SCAN gives CuSbPCl [P3m1] a computed smallest direct gap of 0.915 eV.
PBE0@PBE gives LuZn3PAs2 [P-6m2] (+0.5% uniaxial strain along [0001]) a computed smallest direct gap of 2.381 eV.